Calculated properties

KBiSn$_2$O$_6$ (space group R3, no. 146); HSE06; atomic volume: 13 Å³ per atom